DFT results

crystal & symmetry & system & functional & remark & result \\
\hline
GaAlAs2O8 & P-1 & - & DFT (r2SCAN) & - & crystallographic density D_x 5.71 g cm⁻³; E_hull (compound itself excluded from the hull) 38 meV/atom; cohesive energy (E_coh) 4.78 eV atom⁻¹ \\
Ba4Sb2Te & Pnma & - & r2SCAN+rVV10 & - & compression modulus 26 GPa \\
BaSrY26Zn5S23 & P4/mmm & - & DFT (r2SCAN) & - & formation enthalpy -1.9 eV atom⁻¹ \\
Sc2Hf2GeSi2Se & Cmcm & - & DFT (r2SCAN) & - & shear modulus of elasticity 73 GPa; Young's modulus 180 GPa \\
Cs6Pb5AuBr18 & P-1 & - & r2SCAN+rVV10 & the magnetic order is undecided & maximum atomic magnetic moment μ_max 0.39 μ_B; magnetisation μ_0M 0.00 T; magnitude of the spin polarization at the Fermi level 0.00 %; energy change from FM to the most stable non-FM ordering -2 meV per magnetic atom \\
LiVO3·H2O & P21/m & - & r2SCAN+rVV10 & - & crystallographic density D_x 2.87 g cm⁻³; cohesive energy (E_coh) 4.82 eV atom⁻¹ \\
CsAc3Sb2Te2(0001) slab & R-3m & - & r2SCAN+rVV10 & - & IP 1.7 eV \\
LaMoO5 & P21/c & - & DFT (r2SCAN) & - & shear modulus of elasticity 18 GPa; Young's modulus 49 GPa \\
Li2CrO4(11-20) slab & R-3 & ISPIN = 1 & DFT (r2SCAN) & - & surface energy γ 0.4 J m⁻² \\
PbHfS3 & Pnma & (101) surface, slab: large & the study of adsorption in HSE06+D4 (starting from r2SCAN+rVV10's structures) & - & ΔE_ads(CO) at the HSE06-D4 level -0.69 eV \\
Zr2BS MAX phase & - & - & DFT (r2SCAN) & - & crystallographic density D_x 5.65 g cm⁻³; E_hull (compound itself excluded from the hull) -49 meV/atom; cohesive energy (E_coh) 6.51 eV atom⁻¹; density of states at the Fermi energy 0.40 per eV per atom \\
L10 PdZn & P4/mmm & - & DFT (r2SCAN) & - & magnetic moment 0.0 μB/atom \\
Mo16Ru19Ir18Zn27(100) slab & Amm2 & - & RPBE & - & DFT (RPBE) adsorption energy for C* 3.06 eV \\
CdZnP4 & P2_1/c & - & DFT (r2SCAN) & - & mean atomic volume 21 Å3/atom \\
Ti5Re21Si3 & R3m & - & DFT (r2SCAN) & - & shear modulus of elasticity 123 GPa; Young's modulus 326 GPa \\
HgF2·H2O & P2_1/m & - & r2SCAN+rVV10 & - & magnetic moment 0.0 μB/atom \\
Be15In2Ge15N32 & P1 & - & r2SCANh & - & formation enthalpy -0.7 eV atom⁻¹ \\
RbSbO3 & Pnn2 & - & hybrid DFT (HSE06) & - & computed electronic band gap 3.8 eV \\
NaMg2GaTe4 & C2/m & - & the study of doping limits (r2SCAN+rVV10, against HSE06's band edges) & - & n-type Fermi-level limit below E_C 0.67 eV; p-type doping limit relative to the valence band maximum 1.21 eV; lesser of the p-type doping limit above E_V and the n-type doping limit below E_C 0.67 eV \\
MgAuGa & F-43m & (110) surface & DFT (r2SCAN) & - & WF 4.0 eV \\
Mg11CdSb6N18 & P1 & - & DFT (r2SCAN) & - & formation enthalpy -0.5 eV atom⁻¹ \\
LiTiTa3N5 & C2 & (152) surface & DFT (r2SCAN) & - & surface energy γ 2.3 J m⁻² \\
K2Pt2In & C2/c & - & hybrid DFT (HSE06) & - & computed electronic band gap 0.0 eV \\
VReSi4 & P2_1/m & - & DFT (r2SCAN) & - & magnetic moment 0.0 μB/atom \\